| compound | space group | case | method | remark | result |
|---|---|---|---|---|---|
| YZrO2 | #123 | - | vdW-DF-cx | - | average volume per atom 12.7 Å3/atom |
| CaMgGe | #194 | lattice fixed to that of CaZnGe | GAM | doubtful: it relaxed to a cell whose proportions differ from the given one's by over 8% | density of states within about 0.2 eV of the Fermi energy 0.195 states/eV per atom |
| NbMoSe3Te | P3m1 | - | rVV10 | without LO-TO splitting | highest optical phonon frequency at Γ 288 cm⁻¹ |
| NbRuC | #156 | - | r2SCAN meta-GGA | - | density of states within about 0.2 eV of the Fermi energy 0.722 states/eV per atom; mean Fermi speed 3.969 10⁵ m/s; direction-averaged ωp 5.084 eV; basal-plane Drude plasma energy ħω_p 4.610 eV; c-axis Drude plasma frequency 5.920 eV; directionally averaged resistivity–mean free path product 8.253 10⁻¹⁶ Ω m² |